We ran CHGNet 0.3.0 (machine-learned potential) on CdLi₂SiS₂Se₂ (Cc, #9) (-0.75% (001) biaxial strain) and found that its cell volume per atom is 23.0 Å^3/atom.
We ran LDA on cubic perovskite lanthanum titanium trioxide and found that its N(E) within ~0.2 eV of EF is 0.376 states/eV per atom.